Simulation summary

Within PBEsol on HSE06 geometries, Nb incorporated on the Zr sublattice next to interstitial H in baddeleyite (ZrO2) (charge -1, spin 1/2, about C1 symmetry, nucleus: Zr with 7 O at 2.07 to 2.27 Å, 3.53 Å from the atom with the most spin) (remark: hardly checked against measurements for such a metal; the isotropic part is numerically unsure by about 3 MHz; the isotropic part lacks core polarization) is found to have an isotropic ⁹¹Zr hyperfine coupling a of -6.20 MHz.